vacant As site near the interface of Al2O3 with As-terminated GaAs(001), 3.6 Å into the GaAs from interface 1, the upper As-terminated (001) face of GaAs against Al2O3, at a site bonded to 4 Ga by r2SCAN (remark: one site in one model; includes a wider rearrangement of the stack; the defect moves or rebonds away from this site; the same calculation in HSE06 missed its lab check) -> effective electron correlation energy, U_eff, of the defect in charge state +2 -0.66 eV, effective electron correlation energy, U_eff, of the defect in charge state +1 1.11 eV
In on the P sublattice near the interface of an In0.5Ga0.5As film pseudomorphic to InP(001), 8.1 Å from interface 1 on the InP side, site with 4 In neighbors by TASK (remark: one site in one model; not converged with the cell's size; the same calculation in HSE06 missed its lab check) -> effective electron correlation energy, U_eff, of the defect in charge state +1 0.53 eV
Si vacancy near the SiO2/4H-SiC(11-20) interface, interface 1, 6.8 Å deep in SiC (4H polytype), site with C coordination number 4 by HISS (remark: one site in one model; the same calculation in HSE06 missed its lab check) -> effective electron correlation energy, U_eff, of the defect in charge state -2 0.36 eV, effective electron correlation energy, U_eff, of the defect in charge state -3 0.53 eV
N on O's site in amorphous In-Ga-Zn oxide (In:Ga:Zn = 3:1:1), mean over sites by r2SCAN (remark: a learned potential made the glass; not checked against measurements, and a related check on crystals missed; a single hole may be bound too weakly) -> effective U parameter (correlation energy) 0.19 eV
an O vacancy near the interface of amorphous HfO2 on monolayer WSe2, 6.3 Å into the amorphous HfO2 from interface 1, at a site bonded to 3 Hf by HISS (remark: one site in one model; a nearby site is lower; a lower state of another sort isn't counted; includes a wider rearrangement of the stack; not converged with the cell's size; a lower structure may be missing; the same calculation in HSE06 missed its lab check) -> effective electron correlation energy, U_eff, of the defect in charge state +1 -0.22 eV
O vacancy near the interface of an amorphous Al2O3 layer on a WSe2 monolayer, interface 2, depth 2.5 Å into a-Al2O3, 3 aluminum neighbors by TASK (remark: one site in one model; not converged with the cell's size; a lower structure may be missing; the same calculation in HSE06 missed its lab check) -> effective electron correlation energy, U_eff, of the defect in charge state +1 -0.89 eV
an O vacancy near the interface of HfO2 on Ge(001), 0.2 Å into the amorphous HfO2 from interface 2, the lower (001) face of Ge against HfO2, at a site bonded to 2 Ge + 1 Hf by r2SCAN (remark: one site in one model; includes a wider rearrangement of the stack; the carrier is trapped on other atoms nearby; the same calculation in HSE06 missed its lab check) -> effective electron correlation energy, U_eff, of the defect in charge state 0 2.00 eV
a Ga vacancy near the interface of pseudomorphic Al0.5Ga0.5N on GaN(0001), 1.6 Å into the GaN from interface 2, the N face, (000-1), of GaN against Al0.5Ga0.5N, at a site bonded to 4 N by TASK (remark: one site in one model; the defect moves or rebonds away from this site; a broken-symmetry spin state; the same calculation in HSE06 missed its lab check) -> effective electron correlation energy, U_eff, of the defect in charge state +1 0.20 eV
interstitial oxygen near the interface between amorphous HfO2 and the underlying amorphous InGa3Zn2O8, 5.9 Å into the amorphous InGa3Zn2O8 from interface 1, bonded to 1 Ga + 1 O + 1 Zn at charge 0, bonded to 3 Ga at charge -2 by HSE06 (remark: one site in one model; includes a wider rearrangement of the stack; the defect moves or rebonds away from this site; not converged with the cell's size; its depth differs with its charge; this method missed its lab check) -> effective electron correlation energy, U_eff, of the defect in charge state -1 -1.07 eV
interstitial hydrogen near the interface of amorphous SiO2 on (-201) β-Ga2O3, 5.2 Å into the β-Ga2O3 from interface 2, bonded to 1 O at charge +1, bonded to 2 Ga at charge -1 by TASK (remark: one site in one model; the H stays a proton, with its electrons on the stack's own atoms; the same calculation in HSE06 missed its lab check) -> effective electron correlation energy, U_eff, of the defect in charge state 0 -1.81 eV
Si vacancy defect near the (111) Si/SiO2 interface, depth 7.8 Å in Si (interface 2), site coordinated by 4 Si by TASK (remark: one site in one model; a nearby site is lower; a lower state of another sort isn't counted; the same calculation in HSE06 missed its lab check) -> effective electron correlation energy, U_eff, of the defect in charge state +1 0.15 eV, effective electron correlation energy, U_eff, of the defect in charge state 0 0.90 eV, effective electron correlation energy, U_eff, of the defect in charge state -1 0.13 eV
an O vacancy near the interface of HfO2 on In-terminated InP(001), 2.1 Å into the amorphous HfO2 from interface 1, the upper cation-terminated (001) face of InP against HfO2, at a site bonded to 3 Hf by r2SCAN (remark: one site in one model; includes a wider rearrangement of the stack; the carrier is trapped on other atoms nearby; not converged with the cell's size; a lower structure may be missing; the same calculation in HSE06 missed its lab check) -> effective electron correlation energy, U_eff, of the defect in charge state +1 -2.77 eV
interstitial gallium near the interface between amorphous HfO2 and the underlying amorphous In3GaZn2O8, 3.5 Å into the amorphous HfO2 from interface 1, bonded to 5 O at charge +3, bonded to 1 Hf + 3 O at charge +1 by r2SCAN (remark: one site in one model; not converged with the cell's size; the same calculation in HSE06 missed its lab check) -> effective electron correlation energy, U_eff, of the defect in charge state +2 -0.99 eV
aluminum vacancy near the interface of (0001)-oriented Al0.25Ga0.75N with Al2O3, in Al0.25Ga0.75N, 0.8 Å from interface 1 (Al0.25Ga0.75N (0001), Ga face, against Al2O3), 3 N + 1 O neighbours by r2SCAN (remark: one site in one model; a broken-symmetry spin state; the same calculation in HSE06 missed its lab check) -> effective electron correlation energy, U_eff, of the defect in charge state -1 0.78 eV
phosphorus on the silicon site near the Si4O5N2/silicon(001) interface, site in the amorphous Si4O5N2 film, 1.6 Å off interface 2, bonds to 1 nitrogen and 3 oxygen by TASK (remark: one site in one model; includes a wider rearrangement of the stack; the same calculation in HSE06 missed its lab check) -> effective electron correlation energy, U_eff, of the defect in charge state 0 -0.08 eV
interstitial oxygen near the interface between amorphous HfO2 and the underlying amorphous InGaZn4O7, z = 4.0 Å into a-InGaZn4O7 (z = 0 at interface 2), nearest bonded atoms 1 O at q = +2 and 4 Zn at q = -2 by r2SCAN (remark: one site in one model; the same calculation in HSE06 missed its lab check) -> effective electron correlation energy, U_eff, of the defect in charge state -1 -0.17 eV
O vacancy close to the o-HfO2(100)/a-Al2O3 heterointerface, interface 2, depth 5.1 Å into a-Al2O3, 3 aluminum neighbors by HSE06 (remark: one site in one model; a lower structure may be missing; this method missed its lab check) -> effective electron correlation energy, U_eff, of the defect in charge state +1 -0.17 eV
H_i in the interfacial region of Al2O3 on Si(001), 0.8 Å into the Si from interface 1, the upper (001) face of Si against Al2O3, bonded to 1 O at charge +1, bonded to 1 Si at charge -1 by HISS (remark: one site in one model; its rebonding leaves an atom further out short of a bond; its depth differs with its charge; the same calculation in HSE06 missed its lab check) -> effective electron correlation energy, U_eff, of the defect in charge state 0 -0.82 eV
Si vacancy defect near the (001) Si/Si2N2O interface, depth 7.8 Å in Si (interface 1), site coordinated by 4 Si by r2SCAN (remark: one site in one model; a nearby site is lower; a lower state of another sort isn't counted; the same calculation in HSE06 missed its lab check) -> effective electron correlation energy, U_eff, of the defect in charge state +1 0.16 eV, effective electron correlation energy, U_eff, of the defect in charge state 0 0.60 eV, effective electron correlation energy, U_eff, of the defect in charge state -1 0.27 eV, effective electron correlation energy, U_eff, of the defect in charge state -2 0.56 eV
self-trapped holes (a peroxide at charge +2) in amorphous InGaZnO4 of low density (5.53 g/cm³), localized within a few Å of a VBM O site, initially with d(O–Ga) = 1.95 Å and d(O–Zn) = 1.97, 2.04, 2.08 Å by HISS (remark: a learned potential made the glass; not checked against measurements, and a related check on crystals missed; a single hole may be bound too weakly; one site in one model; includes a lasting rearrangement of the glass; a lower form of another sort isn't counted) -> effective U parameter (correlation energy) -1.95 eV
H_i in the interfacial region of GeO2 on Ge(001), 2.5 Å into the Ge from interface 2, bonded to 1 O at charge +1, bonded to 1 Ge at charge -1 by TASK (remark: one site in one model; includes a wider rearrangement of the stack; not converged with the cell's size; its depth differs with its charge; the same calculation in HSE06 missed its lab check) -> effective electron correlation energy, U_eff, of the defect in charge state 0 0.15 eV
interstitial oxygen near the interface between amorphous ZrO2 and the underlying amorphous Al2O3, layer: amorphous Al2O3, distance from interface 1: 4.9 Å, bonded atoms: 2 Al + 1 O (charge +2), 4 Al (charge -2) by HSE06 (remark: one site in one model; not converged with the cell's size; this method missed its lab check) -> effective electron correlation energy, U_eff, of the defect in charge state +1 0.84 eV
vacant O site near the boundary between non-crystalline La2O3 and non-crystalline SiO2, interface 2, depth 5.8 Å into a-La2O3, 3 lanthanum neighbors by HISS (remark: one site in one model; a lower structure may be missing; the same calculation in HSE06 missed its lab check) -> effective electron correlation energy, U_eff, of the defect in charge state +1 0.41 eV
interstitial H near the interface of ZrO2/SiO2 on Si(001), interface 2, first SiO2/ZrO2 contact, site 0.7 Å inside a-SiO2, coordinated by 1 O at q = +1, by 1 Zr at q = -1 by HISS (remark: one site in one model; the H stays a proton, with its electrons on the stack's own atoms; its depth differs with its charge; the same calculation in HSE06 missed its lab check) -> effective electron correlation energy, U_eff, of the defect in charge state 0 -4.08 eV